Tl2ZrBr6 in R-3
functional: r2SCAN+rVV10
hole mass (harmonic mean over directions): 1.436 m_e